Calculated properties

## gas-phase dissociation SiCl3(hmds)⁺ → SiCl2(hmds)⁺ (rearranged) + Cl, hmds: bis(trimethylsilyl)amido
ωB97M-V//ωB97X-D3(BJ) results
remark: not checked against measurements
D(0 K): 1.38 eV

## gas-phase dissociation V(vinyl)4⁻ → V(vinyl)3⁻ (rearranged) + C2H3
ωB97M-V//ωB97X-D3(BJ) results
remark: not checked against measurements
D(0 K): 3.10 eV